r2SCAN run on orthorhombic Ba4Pt8As3P [C222, #21] finished: DOS within ~0.4 eV of EF = 0.351 states/eV per atom, ΔE_mix vs. I41/amd BaPt2P and I41/amd BaPt2As = -3.863 meV atom⁻¹
HSE06 run on orthorhombic AuAsTe [Pnma, #62], neutral native arsenic interstitial (As_{i}), periodic cell with 24 atoms finished: DOS within ~0.4 eV of EF = 0.234 states/eV per atom
HSE06 run on Sr2Rh4Ga3Sn [P-4m2], neutral Sn-on-Ga antisite (5-fold site), 30-atom cell finished: DOS within ~0.4 eV of EF = 0.364 states/eV per atom
r²SCAN+SOC run on hexagonal CaPd12 [P6/mmm, #191], cadmium-on-palladium substitution (Cd_{Pd}) (15-fold site), x_Cd = 8.33% (remark: doubtful) finished: DOS within ~0.4 eV of EF = 1.151 states/eV per atom
r2SCAN run on tetragonal MgAgZn2Se4 [I-42m, #121], copper-on-zinc substitution (Cu_{Zn}), substitution level 1/8 finished: DOS within ~0.4 eV of EF = 0.538 states/eV per atom
PBEsol run on tetragonal MnCoAl [P4/nmm, #129] finished: DOS within ~0.4 eV of EF = 0.884 states/eV per atom, spin polarization around the Fermi energy = -30.84 %, Voigt–Reuss–Hill shear modulus = 122.4 GPa, modulus of elasticity (Hill average) = 306.5 GPa, single-crystal elastic constant C11 = 342.7 GPa, single-crystal elastic constant C12 = 120.9 GPa
PBEsol run on Zr5Pb3P [P63/mcm], neutral Pb vacancy, 36-atom cell finished: DOS within ~0.4 eV of EF = 0.640 states/eV per atom
SCAN+rVV10 run on tetragonal nickel aluminate [I41/amd, #141] (remark: doubtful: the cells may be in different spin or electronic states, so their differences needn't come from the stated change) finished: DOS within ~0.4 eV of EF = 0.430 states/eV per atom